{"compound": "NiAu5", "space_group": "C2/m, #12", "method": "DFT-PBEsol", "bulk modulus [GPa]": 180}
{"compound": "Ag4Fe2Sn2Se7S", "space_group": "Pm", "method": "PET-OMat-S (machine-learned potential)", "remark": "not the ground state", "bulk modulus [GPa]": 46}
{"compound": "BaPtZn3", "space_group": "I4mm, #107", "method": "PET-OMAD-S (machine-learned potential)", "bulk modulus [GPa]": 61}
{"compound": "Sc6AlN7", "space_group": "Immm, #71", "method": "DFT-PBEsol", "bulk modulus [GPa]": 216}
{"compound": "Rb2CaZn2S4", "space_group": "C2/m, #12", "method": "DFT-HSE06", "bulk modulus [GPa]": 31}
{"compound": "ordered OsSi0.25Ge0.75", "space_group": "R3, #146", "method": "SevenNet-0 (machine-learned potential)", "bulk modulus [GPa]": 175}
{"compound": "HfTi2Ru2NiGa2Al", "space_group": "Amm2, #38", "method": "PET-OMat-S (machine-learned potential)", "bulk modulus [GPa]": 149}
{"compound": "Sc5CuSe5S3", "space_group": "Cm, #8", "method": "PET-MAD-S 1.6 (machine-learned potential)", "bulk modulus [GPa]": 67}